Calculated properties

ScGe2TaO8 in I-4m2, holes; HSE06 + spin-orbit coupling; absolute Seebeck coefficient S(T = 900 K) at doping level N = 1e+18 cm⁻³: 870 μV K⁻¹; absolute Seebeck coefficient S(T = 900 K) at doping level N = 1e+19 cm⁻³: 672 μV K⁻¹; absolute Seebeck coefficient S(T = 900 K) at doping level N = 1e+20 cm⁻³: 474 μV K⁻¹; absolute Seebeck coefficient S(T = 900 K) at doping level N = 1e+21 cm⁻³: 277 μV K⁻¹
MoN in contact with GaN(000-1); DFT (r2SCAN); interface energy E_int: -0.12 J/m²
Ag3MnI2F6 in C2/m; DFT (r2SCAN); Curie temperature: 22 K; T_ord (mean field): 26 K; Curie–Weiss temperature: 26 K; spin wave stiffness D: 56 meV Å²; exchange constant A: 0.27 pJ/m
SrPtAl in P4/nmm; DFT (r2SCAN); electric field gradient (EFG) V_zz at platinum nuclei: -1.93 ×10²¹ V/m²; platinum electric field gradient (EFG) asymmetry parameter: 0.00
NiIr2Zn8 in Immm, Ir-193 Mossbauer data; DFT (r2SCAN); nuclear quadrupole splitting of Ir: 3.10 mm/s; electric field gradient (EFG) V_zz at iridium nuclei: 17.4 ×10²¹ V/m²; iridium electric field gradient (EFG) asymmetry parameter: 1
CsGdO2 in R-3m; r²SCAN + spin-orbit coupling; orbital moment of Gd for a-axis magnetisation: 0.016 μB; orbital magnetic moment of gadolinium with spins along [0.17 0.33 1]: 0.018 μB
Sc3Mn3Ge2Si in P-62m; r²SCAN + spin-orbit coupling; magnetocrystalline anisotropy K: 0.18 MJ/m³; E_MAE: 0.057 meV per magnetic atom
Ca3Au2Ga in P4/mmm; DFT (r2SCAN); electric field gradient (EFG) V_zz at gold nuclei: -3.09 ×10²¹ V/m²; gold electric field gradient (EFG) asymmetry parameter: 0.00; absolute value of the nuclear quadrupole coupling constant of gold: 40.9 MHz; highest-frequency Au NQR line: 20.5 MHz
Tl2CrCl3F in Cmmm; r²SCAN+U+rVV10; magnetic moment per atom: 0.0 μ_B/atom
Pt5TlSi in P4/mmm; DFT (r2SCAN); electric field gradient (EFG) V_zz at silicon nuclei: 0.26 ×10²¹ V/m²
Mn2Pd3O8 in C2/m; DFT (r2SCAN); Néel temperature: 86 K; T_ord (mean field): 135 K; Curie–Weiss temperature: -172 K; energy width of the spin-wave spectrum: 14 meV; maximum spin-wave velocity: 7.1 km s⁻¹; velocity of the slowest spin waves: 3.9 km s⁻¹
SrSn4Te5 in Immm, p-type carriers; HSE06 + spin-orbit coupling; maximum power factor divided by relaxation time at 300 K with a Seebeck coefficient magnitude of at least 100 μV/K: 9.1 ×10¹⁰ W/(m K² s)
Y4AuAl3 in P4/mmm; DFT (r2SCAN); electric field gradient (EFG) V_zz at gold nuclei: -3.56 ×10²¹ V/m²; gold electric field gradient (EFG) asymmetry parameter: 0.00; absolute value of the nuclear quadrupole coupling constant of gold: 47.1 MHz; highest-frequency Au NQR line: 23.5 MHz
MnNi4Pt4 in I4/mmm; r²SCAN + spin-orbit coupling; local orbital moment on Mn for spin quantisation along the c axis: 0.045 μB; local orbital moment on Ni for spin quantisation along the c axis: 0.032 μB; local orbital moment on Pt for spin quantisation along the c axis: 0.059 μB; Mn orbital moment for magnetization along [110]: 0.031 μB; Ni orbital moment for magnetization along [110]: 0.017 μB; Pt orbital moment for magnetization along [110]: 0.075 μB
cubic Ge(110)/cubic AlP(110) stack; hybrid DFT (HSE06) (remark: this method missed its lab check); ΔE_c (film relative to the substrate): 0.18 eV
R-3 Ba2BiSbO6(10-11) on F-43m AlP(110); r²SCAN+rVV10 with HSE06 band edges (remark: this method missed its lab check); ΔE_c (film relative to the substrate): 0.67 eV
MgZn4Te5 in P3m1, mobile electrons; HSE06 + spin-orbit coupling; peak thermoelectric power factor per relaxation time at 300 K: 5.5 ×10¹⁰ W/(m K² s); peak thermoelectric power factor per relaxation time at 600 K: 24 ×10¹⁰ W/(m K² s); peak thermoelectric power factor per relaxation time at 900 K: 56 ×10¹⁰ W/(m K² s)
CoPt12Ga3 in P4/mmm; r²SCAN + spin-orbit coupling; local orbital moment on Co for spin quantisation along the c axis: 0.052 μB; orbital moment of Co for a-axis magnetisation: 0.046 μB
MgFeP4O12 in C2/c, at 300 K; r²SCAN+U; phonon frequency at 50% of cumulative κ_lat (grain size 100 nm): 71 cm^-1; phonon frequency at 90% of cumulative κ_lat (grain size 100 nm): 259 cm^-1
TeSe2 in P21, at 300 K; r²SCAN+rVV10; median group velocity of heat-carrying phonons: 1.4 km s⁻¹
Sc2(SeO3)3 in P6_3/m, point defect Mg_{Sc}, in the growth that favours it most; r²SCAN with HSE06 band edges (remark: further charges may be stable); formation energy ΔE_f with the Fermi level at the center of the bandgap: 0.13 eV
VCrCoIr in Pmmm; DFT (r2SCAN); electric field gradient (EFG) V_zz at iridium nuclei: -9.14 ×10²¹ V/m²; iridium electric field gradient (EFG) asymmetry parameter: 0.38; absolute value of the nuclear quadrupole coupling constant of iridium: 180 MHz; highest-frequency Ir NQR line: 92.3 MHz
Y3AlS in Pnma; r²SCAN+rVV10; magnetic moment per atom: 0.0 μ_B/atom
Mg3Rh2Pt in Cmmm; DFT (r2SCAN); electric field gradient (EFG) V_zz at platinum nuclei: 7.45 ×10²¹ V/m²; platinum electric field gradient (EFG) asymmetry parameter: 0.13